{"formula": "In2AlBAs4", "sg": "#38", "xc": "PET-OMAD-S (machine-learned potential)", "frequency of the lowest Γ-point optical mode (negative values denote imaginary frequencies) [cm^-1]": 42.17}
{"formula": "Ca2PtGaO6", "sg": "#148", "xc": "GGA-PBEsol", "remark": "without LO-TO splitting", "top zone-centre optical mode [cm^-1]": 721}